First-principles data

| formula | space group | theory | result |
|---|---|---|---|
| Sr7Al4Ge9 (strontium aluminum germanide) | Fmm2 | DFT (r2SCAN) | 3p orbital population per Al atom (occupied states) 2.3; normalized first moment of the occupied Al 3p projected density of states about E_F -3.79 eV; 4s orbital population per Ge atom (occupied states) 1.5; normalized first moment of the occupied Ge 4s projected density of states about E_F -8.56 eV; 4p orbital population per Ge atom (occupied states) 3.4; normalized first moment of the occupied Ge 4p projected density of states about E_F -2.65 eV |
| Sr6Ir(CN2)2N3 | P2_12_12 | hybrid DFT (HSE06) | computed minimum direct energy gap 1.71 eV |
| CsMgScF6 (cesium magnesium scandium fluoride) | Imma | DFT (r2SCAN) | energy above the hull (EAH) 0.0 meV per atom; cohesion energy 5.19 eV/atom; density 3.57 g/cc |
| CuSnF6 | C2/c | DFT (r2SCAN) | band gap pressure coefficient -4.7 meV/GPa; computed bandgap volume deformation potential α_V 0.18 eV; computed volume deformation potential of the minimum direct band gap 0.68 eV; fractional change in magnetic moment per fractional change in volume 0.00; bulk modulus (K) 38.3 GPa |
| Sr3CaTa2O9 (strontium calcium tantalum oxide) | P2_1/c | DFT (r2SCAN) | m*_DOS (electrons) 1.4 m0; N_c at 300 K 4e+19 cm⁻³; energy offset of the second conduction band from the first 0.00 eV; effective hole mass 14 m0; valence-band density-of-states effective mass 14 m0; N_v at 300 K 1.3e+21 cm⁻³ |
| NaNdO2 (sodium neodymium oxide) | I4_1/amd | r2SCAN shifted to the HSE06 gap | long-wavelength refractive index 1.86; high-frequency relative permittivity 3.47; n at 589 nm 1.90; birefringence Δn at long wavelengths 0.026; birefringence Δn at 589 nm 0.028; V-number 35 |
| YRhB4 (yttrium rhodium boride) | Pbam | DFT (r2SCAN) | V/N 10.2 A^3/atom |
| La2Rh5Ge4 (lanthanum rhodium germanide) | Fmmm | DFT (r2SCAN) | absorptive part of the interband relative permittivity at 3 eV 10; absorptive part of the interband relative permittivity at 5 eV 8.6 |
| W-Pd-Pt compound WPd2Pt2 | C2/m | DFT (r2SCAN) | bulk modulus B 263 GPa |
| Fr2RbAgF6 (francium rubidium silver fluoride) | Fm-3m | hybrid DFT (HSE06) | computed minimum direct energy gap 3.10 eV; computed band gap with SOC 3.08 eV |
| Y6Si2Te3S | C2/m | r2SCAN+rVV10 | CIELAB lightness L* 64; CIE 1976 a* coordinate 3; CIE b* 3; CIELAB chroma 4 |
| Ru2CrSi (ruthenium chromium silicide) | Fm-3m | r2SCAN shifted to the HSE06 gap | absorption coefficient at 589 nm from direct transitions 52 per μm; ideal PCE at 0.5 μm absorber thickness (direct transitions only) 11.7 % |